Simulation summary

copper diffusion along the Σ=5 (001) twist boundary of face-centred cubic Al | RPBE (remark: the same calculation in r2SCAN missed its lab check; may depend on the cell's width) | migration barrier of the Cu_Al–V_Al complex in the [310] direction 0.46 eV | migration barrier of the Cu_Al–V_Al complex in the [-130] direction 0.46 eV | diffusion barrier of the Cu interstitial or interstitialcy along [-130] 0.52 eV